clean anatase TiO₂(101), etch step *Ti + *OH + HCl(g) → *Ti-Cl + H2O(g) (HCl turning OH into H2O; once the site has reacted with 1 HCl), 1.16 nm² cell by r²SCAN+rVV10 -> r(Ti-Cl) at the TS, bond formed 2.61 angstrom, r(O-H) at the TS, bond formed 1.40 angstrom, r(Cl-H) at the TS, bond broken 1.43 angstrom, r‡(O-Ti), shorter of two cleaved bonds 2.09 angstrom, O–Ti distance at the saddle point, longer of two bonds broken by the reaction 2.18 angstrom, lower bound on the imaginary frequency of the transition state 444 cm^-1